First-principles data

Calculations on the gas-phase electron-impact dissociative ionization e + GeHF2Cl → GeHF2⁺ + Cl + 2e with PBE0-D3(BJ)//ωB97X-D3(BJ) (remark: not checked against measurements) yield a thermochemical threshold Eth(0 K) of 13.08 eV. Calculations on Mo growth on Mo(110) by thermal ALD, half-cycle A: MoO2Cl2, half-cycle B: HCHO (doses: 10 Pa for 2 s then 100 Pa for 10 s, with 5 s purges) with a mean-field microkinetic model on r2SCAN+rVV10//rev-vdW-DF2 (worse than guessing on published processes) (remark: this model missed its lab check; saturation is unsure, as dense layers rebuild the surface; no growth of Mo, with solid MoO2 favoured; that may be false, as this functional puts deposition too far uphill) yield a net Mo loading per cycle at T = 200 °C of 0.00 atoms/nm², a net Mo loading per cycle at T = 300 °C of 0.00 atoms/nm² and a net Mo loading per cycle at T = 400 °C of 0.00 atoms/nm². With PBEsol, we obtain for an atomic H adsorbate on the (100)-oriented surface of Cu (Fm-3m, no. 225) (H adsorbed at the step and coordinated to 2 Cu at its edge and 1 Cu at its base, on unreconstructed stepped (9 -1 1) with 11.4 Å terraces and steps parallel to [011], one H every 7.6 Å along the step) a height h above the ideal (unrelaxed) step edge of 0.12 Å, a lateral offset from the unrelaxed step edge toward the lower terrace of 1.06 Å and a shortest H-Cu interatomic distance of 1.70 Å. Calculations on the elementary step MoF2(ads) + H(ads) → MoF(ads) + HF(ads) on the Si-terminated (110) surface of Mo3Si with optB88-vdW//rev-vdW-DF2 (remark: this method puts whole depositions too far uphill) yield a reaction energy at infinite separation of the adsorbed species of 0.57 eV. Calculations on a Ga atom (bonded to 4 O at 1.79 to 1.90 Å) in amorphous oxide with a metal composition of In:Ga:Zn = 2:3:1 (pristine, quenched model 2) with r²SCAN (remark: such values missed their lab check; a learned potential made the glass) yield a ⁷¹Ga quadrupole coupling C_Q (eQV_zz/h) of 22.1 MHz and an EFG asymmetry parameter η of 0.88. With ωB97X-D3(BJ), we obtain for gaseous MgCpH (name: (cyclopentadienyl)hydridomagnesium) a Hirshfeld charge q(Mg) of 0.49 e, a Hirshfeld (stockholder) charge of coordinated cyclopentadienyl of -0.24 e and a q_Hirshfeld(terminal H on central Mg) of -0.25 e. Calculations on the gas-phase dissociation SnCl4(SMe2)⁻ → SnCl3(SMe2) + Cl⁻ with ωB97M-V//ωB97X-D3(BJ) (remark: not checked against measurements) yield an E_diss at 0 K of 2.13 eV. Calculations on Cl on O's site in a stack of amorphous HfO2 between TaN(001) electrodes (2.0 Å from the electrode's outer plane at interface 1, at a site bonded to 3 Hf + 1 Ta, 8.0×10¹³ per cm²) with PBEsol (remark: one site in one model; only its sign was checked against measurements) yield a ΔΦB,n (> 0 when the effective work function increases) of -0.18 eV. With RPBE//r2SCAN+rVV10, we obtain for the etch step (*O)2Si(OH)2 + HF(g) + H2O(g) → (*O)SiF(OH)2 + *OH + H2O(g) (HF breaking the Si-O back bond, with H2O as the proton's relay) on α-quartz SiO2(0001) with 9.7 geminal OH groups per nm² (surface unit cell of 1.44 nm²) (remark: r2SCAN+rVV10 missed its lab check on barriers) an activation barrier relative to the adsorbed state of 1.94 eV, a transition-state energy relative to the separated reactants of 1.37 eV and an activation energy of the reverse reaction, measured from the adsorbed products of 0.67 eV. Calculations on Ta_4 cluster on 1L-MoS2 (most stable three-dimensional or standing geometry) with r2SCAN+rVV10 yield a shortest intracluster Ta–Ta distance of 2.64 Å, a shortest distance to a surface S atom of 2.32 Å, a net Bader charge of the cluster of 2.72 e, a sum of the Hirshfeld spin moments of the cluster atoms of 1.4 μ_B and a cluster adhesion energy referenced to the unrelaxed gas-phase cluster in its supported shape (positive means bound) of 6.64 eV. With r2SCAN-D4/SMD//B3LYP-D4, we obtain for scission of the Si–N bond in a corner Si(OH)-NH moiety of the Si4(NH)6 cage, a molecular model of silicon nitride with H substituents at the remaining corners, by aqueous OH⁻ (explicit solvation by 3 further H2O, 1 mol dm⁻³ etchant, by an associative mechanism) (remark: this method missed its lab check; ωB97M-V's Si-N barriers are far below those from measured etch rates) a Gibbs free energy barrier at 25 °C (largest rise from the reactants or any preceding minimum) of 63.6 kJ mol⁻¹ and a decadic logarithm of the Eyring–Polanyi rate per bond in s⁻¹ at 25 °C with etchant at 1 mol dm⁻³ of 1.6. With RPBE//rev-vdW-DF2, we obtain for the reaction Ru(dmbd)* + O* → Ru(CH3C(CH)C(CH2)CH3)* + OH* on Ru(10-15) (dmbd: 2,3-dimethylbutadiene) (remark: this method puts whole depositions too far uphill) a reaction energy at infinite separation of the adsorbed species of 0.21 eV. Calculations on initially bare GaAs(110), after adsorbing 13.3 Cl per nm² (1.35 nm² cell) with r2SCAN+rVV10 (remark: a rebuilt layer, which a real surface needn't reach) yield an initial-state mean Bader charge of the surface arsenic atoms that go on to bond 1 added Cl of -0.63 e, a ⟨q_Bader⟩ after modification, surface As coordinated by 1 added Cl of 0.42 e, an avg. As-Ga back bond length, surface before modification, intact bonds, surface As with 1 added Cl of 2.471 Å and a post-modification average As–Ga back-bond distance (unbroken bonds) at surface As sites with 1 added Cl of 2.536 Å. With harmonic transition-state theory on rev-vdW-DF2, we obtain for WO(OH)Cl2* → WOCl2* + OH* on W(110) (remark: this method missed its lab check on barriers; further bonds break past the saddle) a log10(kf/s⁻¹) at 200 °C of 4.9, a log10(kf/s⁻¹) at 300 °C of 6.1, a log10(kf/s⁻¹) at 400 °C of 7.0 and a 300 °C reverse rate constant per site at unit coverages, log10(k/s⁻¹) of 5.5. With r²SCAN, we obtain for a C dangling bond (three Si back bonds) near the interface of SiO2 with the polar faces of 4H-SiC (0.8 Å into the 4H-SiC from interface 2, the C face, (000-1), of 4H-SiC against SiO2, total charge +1, reaction: among the atoms of C-H + H in a bond of the channel, a step that breaks C-H and Si-H and forms C-H and C-Si) (remark: one path at one site in one model; the products have a lower arrangement; the same calculation in HSE06 missed its lab check) an energy of the final state relative to the neutral dangling bond alone, H2 in the gas and a hole at the valence edge of 4H-SiC of -1.34 eV. With transition-state theory on RPBE//r2SCAN+rVV10, we obtain for the reaction AsH3(g) → AsH2* + H* (dissociative adsorption) at the two atoms of one dimer (bare Si and bare Si) on clean (2×1)-reconstructed Si0.5Ge0.5(001) under −2.0% epitaxial strain, matched to Si (surface cell area 2.36 nm²) (remark: r2SCAN+rVV10 missed its lab check on barriers; one random arrangement of the alloy) a common logarithm of the rate constant in s⁻¹ for the adsorbed reactant to cross the barrier at 800 °C of 9.6 and a common logarithm of the rate constant in s⁻¹ for the adsorbed reactant to cross the barrier at 1000 °C of 10.1.